{"formula": "Nb-substituted perovskite KTaO3 (6 Nb on Ta sites per 8 formula units)", "case": "one quasi-random cell, stress-free", "xc": "DFT-PBEsol", "remark": "not checked against measurements", "formation energy relative to 0.25 perovskite KTaO3 + 0.75 perovskite KNbO3 [meV per formula unit]": 4.6}